| Compound | System | Method | Remark | Calculated doping-induced change in the separation of the host-like conduction and valence band edges [eV] |
|---|---|---|---|---|
| InGaZnO4:Se (R3m, 11.1% substitution on the Ga site, [Se] = 1.4×10²¹ cm⁻³) | crystal with separate Ga and Zn layers, neutral dopants in a periodic supercell, undoped r2SCAN lattice parameters, Cs site symmetry, without SOC | TASK on r2SCAN geometries | not checked against measurements; another form is close in energy, and other methods may prefer it; other states lie between the host-like edges | 0.349 |
| S-substituted GaAlAs2 (P-4m2, 6.25% of the As sublattice, dopant concentration 1.4×10²¹ cm⁻³) | atomically ordered alloy, neutral dopants on a regular lattice, r2SCAN cell of the dopant-free crystal, SOC off | LAK on r2SCAN geometries | the same calculation in HSE06 missed its lab check | -0.019 |
| AlAs:Te (F-43m, N_Te = 6.8×10²⁰ cm⁻³, 3.12% of As sites) | periodically repeated neutral dopants, lattice constants fixed at the undoped r2SCAN values, no SOC | LAK on r2SCAN geometries | the same calculation in HSE06 missed its lab check | 0.001 |
| Ti-doped 4H-SiC (P6₃mc, 1.3×10²¹ cm⁻³, 2.78% of Si sites substituted) | uncharged dopants in a regular array, each on a quasi-cubic site next to 4 carbon atoms, r2SCAN lattice as before doping, 3m symmetry at the dopant, SOC ignored | HSE06 on r2SCAN geometries | this method missed its lab check; another form is close in energy, and other methods may prefer it; other states lie between the host-like edges | 0.010 |
| As-doped diamond (Fd-3m) with [As] = 1.4×10²¹ cm⁻³ (0.781 at.% on C sites) | periodically repeated neutral dopants, lattice constants fixed at the undoped r2SCAN values, no SOC | HSE06 on r2SCAN geometries | this method missed its lab check | -0.173 |
| Fd-3m Si_(1−x)Pb_x with x = 0.781% (3.9×10²⁰ substitutional Pb atoms per cm³) | periodically repeated neutral dopants, lattice constants fixed at the undoped r2SCAN values, no SOC | r2SCAN | the same calculation in HSE06 missed its lab check | -0.041 |
| AlSb:Ge (F-43m, N_Ge = 5.4×10²⁰ cm⁻³, 3.12% of Al sites) | non-SOC calculation, ordered array of charge-neutral dopants, undoped r2SCAN+rVV10 cell parameters | LAK on r2SCAN geometries | not checked against measurements | 0.029 |
| 2H polytype of WSe2 (P63/mmc) with bromine replacing 6.25% of the selenium (2.0×10²¹ dopant atoms per cm³) | neutral dopants periodically arranged in the layered bulk, cell fixed to the undoped r2SCAN+rVV10 one, spin-orbit interaction omitted | TASK on r2SCAN+rVV10 geometries | the same calculation in HSE06 missed its lab check | -0.141 |
| hexagonal wurtzite-phase CdS, space group P6₃mc (No. 186), with I on 6.25% of the S sites (1.2×10^21 cm^-3) | non-SOC calculation, ordered array of charge-neutral dopants, undoped r2SCAN+rVV10 cell parameters | LAK on r2SCAN geometries | the same calculation in HSE06 missed its lab check | -0.009 |
| Si3Ge (P-4m2) with a substitutional Be concentration of 7.5×10²⁰/cm³ (2.08% of Si lattice sites) | chemically ordered alloy, neutral supercell dopants, site coordinated by 2 Si + 2 Ge, host r2SCAN lattice constants, mm2 site symmetry, SOC neglected | HSE06 on r2SCAN geometries | this method missed its lab check; another form is close in energy, and other methods may prefer it | -0.147 |
| Si-doped GaSb (F-43m, 6.25% of Sb sites substituted, 1.1×10²¹ cm⁻³) | non-SOC calculation, ordered array of charge-neutral dopants, undoped r2SCAN+rVV10 cell parameters | r2SCAN | the same calculation in HSE06 missed its lab check | 0.005 |
| Si3Ge (P-4m2) with As on 0.521% of the Si sites (1.9×10²⁰ cm⁻³) | ordered alloy, periodic array of neutral dopants, site beside 2 Si and 2 Ge, at the undoped r2SCAN lattice, site symmetry mm2, no spin-orbit coupling | TASK on r2SCAN geometries | the same calculation in HSE06 missed its lab check; another form is close in energy, and other methods may prefer it | -0.017 |
| InGaZnO4:B (R3m, 11.1% substitution on the In site, [B] = 1.4×10²¹ cm⁻³) | crystal with separate Ga and Zn layers, neutral dopants in a periodic supercell, undoped r2SCAN lattice parameters, Cs site symmetry, without SOC | r2SCAN | the same calculation in HSE06 missed its lab check; another form is close in energy, and other methods may prefer it | -0.049 |
| GaAs:Hg (F-43m, N_Hg = 3.4×10²⁰ cm⁻³, 1.56% of Ga sites) | periodically repeated neutral dopants, lattice constants fixed at the undoped r2SCAN values, no SOC | LAK on r2SCAN geometries | the same calculation in HSE06 missed its lab check | -0.104 |
| Sb-doped diamond (Fd-3m) with [Sb] = 1.4×10²¹ cm⁻³ (0.781 at.% on C sites) | periodically repeated neutral dopants, lattice constants fixed at the undoped r2SCAN values, no SOC | LAK on r2SCAN geometries | the same calculation in HSE06 missed its lab check | -0.201 |
| InSb:Be (F-43m, N_Be = 9.0×10²⁰ cm⁻³, 6.25% of In sites) | non-SOC calculation, ordered array of charge-neutral dopants, undoped r2SCAN+rVV10 cell parameters | LAK on r2SCAN geometries | the same calculation in HSE06 missed its lab check | 0.025 |
| wz-CdS (P6_3mc) with 1.39% I substitution on the S sublattice, 2.8×10²⁰ cm⁻³ | non-SOC calculation, ordered array of charge-neutral dopants, undoped r2SCAN+rVV10 cell parameters | TASK on r2SCAN geometries | the same calculation in HSE06 missed its lab check | -0.024 |
| InN:Sn (P6_3mc, N_Sn = 8.9×10²⁰ cm⁻³, substitutional on 2.78% of the In sublattice) | periodically repeated neutral dopants, lattice constants fixed at the undoped r2SCAN values, no SOC | HSE06 on r2SCAN geometries | this method missed its lab check | -0.110 |
| Zn2SnO4 (P4122), with 25% of Sn replaced by Ta (3.1 × 10^21 cm^-3) | periodically repeated neutral dopants, lattice constants fixed at the undoped r2SCAN values, no SOC | HSE06 on r2SCAN geometries | this method missed its lab check | 0.038 |
| 2H-phase MoS2 (P63/mmc) with 4.17% Re-for-Mo substitution (dopant concentration 7.7×10²⁰ cm⁻³) | neutral dopants periodically arranged in the layered bulk, cell fixed to the undoped r2SCAN+rVV10 one, spin-orbit interaction omitted | TASK on r2SCAN+rVV10 geometries | the same calculation in HSE06 missed its lab check; the band edge that is followed isn't the host's outermost in this method | -0.011 |
| GaP:Zn (F-43m, N_Zn = 7.7×10²⁰ cm⁻³, 3.12% of Ga sites) | periodically repeated neutral dopants, lattice constants fixed at the undoped r2SCAN values, no SOC | HSE06 on r2SCAN geometries | this method missed its lab check | -0.048 |
| S-doped AlAs (F-43m, 6.25% of As sites substituted, 1.4×10²¹ cm⁻³) | periodically repeated neutral dopants, lattice constants fixed at the undoped r2SCAN values, no SOC | TASK on r2SCAN geometries | the same calculation in HSE06 missed its lab check | -0.030 |
| AlAs:S (F-43m, N_S = 3.4×10²⁰ cm⁻³, 1.56% of As sites) | periodically repeated neutral dopants, lattice constants fixed at the undoped r2SCAN values, no SOC | r2SCAN | the same calculation in HSE06 missed its lab check | -0.010 |
| bulk InN (P63mc) in which silicon occupies 6.25% of the indium positions (impurity density 2.0×10²¹ cm⁻³) | periodically repeated neutral dopants, lattice constants fixed at the undoped r2SCAN values, no SOC | LAK on r2SCAN geometries | the same calculation in HSE06 missed its lab check | -0.129 |
| cubic BN (F-43m) with a 3.12% Be fraction on the B sublattice (2.7×10²¹ cm⁻³) | periodically repeated neutral dopants, lattice constants fixed at the undoped r2SCAN values, no SOC | r2SCAN | the same calculation in HSE06 missed its lab check | -0.026 |
| ZnSe:Cl (F-43m, N_Cl = 6.9×10²⁰ cm⁻³, 3.12% of Se sites) | periodically repeated neutral dopants, lattice constants fixed at the undoped r2SCAN values, no SOC | TASK on r2SCAN geometries | the same calculation in HSE06 missed its lab check | -0.042 |
| AlSb (F-43m) with Si on 6.25% of the Sb sites (1.1×10²¹ cm⁻³) | periodic array of neutral dopants, at the undoped r2SCAN+rVV10 lattice, no spin-orbit coupling | LAK on r2SCAN geometries | the same calculation in HSE06 missed its lab check | -0.041 |
| 3C-SiC (F-43m) at a substitutional Pb doping level of 7.6×10²⁰/cm³ (1.56% of C sites) | periodically repeated neutral dopants, lattice constants fixed at the undoped r2SCAN values, no SOC | HSE06 on r2SCAN geometries | this method missed its lab check; other states lie between the host-like edges | 0.102 |
| cubic SrTiO3 (Pm-3m) with a 6.25% Zr fraction on the Ti sublattice (1.0×10²¹ cm⁻³) | periodically repeated neutral dopants, lattice constants fixed at the undoped r2SCAN values, no SOC | TASK on r2SCAN geometries | the same calculation in HSE06 missed its lab check; forms that distort the whole host were lower | 0.068 |
| Fd-3m Ge_(1−x)S_x with x = 0.781% (3.4×10²⁰ substitutional S atoms per cm³) | neutral dopants arranged periodically, fixed undoped r2SCAN cell, without spin-orbit interaction, Ec evaluated at L | r2SCAN | not checked against measurements; the band edge that is followed isn't the host's outermost in this method; its carriers are neither clearly free nor bound | -0.026 |
| InGaZnO4 (R3m) with Ti on 4% of the In sites (4.9×10²⁰ cm⁻³) | crystal with Ga and Zn in separate layers, periodic array of neutral dopants, at the undoped r2SCAN lattice, no spin-orbit coupling | TASK on r2SCAN geometries | the same calculation in HSE06 missed its lab check; dopant states pin the Fermi level, so the carrier count is an estimate | 0.003 |
| anatase TiO2 (I41/amd) with W on 6.25% of the Ti sites (1.8×10²¹ cm⁻³) | periodic array of neutral dopants, at the undoped r2SCAN lattice, no spin-orbit coupling | r2SCAN | the same calculation in HSE06 missed its lab check | 0.045 |